Simulation summary

potassium chloride (100) on top of Y6WO12 (01-12)
functional: r2SCAN+rVV10
work of separation: 0.833 J m⁻²
shortest interatomic distance across the interface: 2.47 Å
interfacial dipole energy: 0.108 eV

zirconium disilicide (010) on top of magnesium oxide (100)
functional: r2SCAN+rVV10
remark: this method failed a lab check: work of separation
work of separation: 0.967 J m⁻²

copper (111) on top of scandium trialuminide (111)
functional: r2SCAN+rVV10
work of separation: 3.04 J m⁻²
shortest interatomic distance across the interface: 2.39 Å
contact potential difference (CPD): 0.573 eV

indium (001) on top of praseodymium nitride (100)
functional: r2SCAN+rVV10
remark: this method failed a lab check: work of separation
work of separation: 1.18 J m⁻²

Pm-3m SrTiO3(110) on Amm2 BaTiO3(010), fit 2
functional: r2SCAN+rVV10
work of separation: 2.82 J m⁻²
shortest interatomic distance across the interface: 2.08 Å
interfacial dipole energy: 0.0607 eV

rhombohedral alumina (0001) on top of Sb2TeSe2 (0001)
functional: r2SCAN+rVV10
work of separation: 0.419 J m⁻²
shortest interatomic distance across the interface: 2.97 Å

platinum (100) on top of YMg (100)
functional: r2SCAN+rVV10
work of separation: 4.90 J m⁻²
shortest interatomic distance across the interface: 2.60 Å
contact potential difference (CPD): 2.78 eV

fcc cobalt (110) on top of red lead (100)
functional: r2SCAN+rVV10
remark: this method failed a lab check: work of separation
work of separation: 2.43 J m⁻²